Computed values

According to r²SCAN+U (U by linear response), orthorhombic MnFeBr₄ in P2₁2₁2, No. 18 (element: Fe) has an Eg (r2SCAN+U, own U, V = 0) of 3.83 eV.
According to r²SCAN+U (U by linear response), KCrF3 in I4/mcm (element: Cr) has an Eg (r2SCAN+U, own U, V = 0) of 4.19 eV.
At the r²SCAN+U (U by linear response) level, trigonal Rb₂TcF₆ in P3̄m1, No. 164 (element: Tc) shows an Eg (r2SCAN+U, own U, V = 0) of 4.57 eV.
According to r²SCAN+U (U by linear response), tetragonal CsCuF₃ in I4/mcm, No. 140 (element: Cu) has an Eg (r2SCAN+U, own U, V = 0) of 4.82 eV.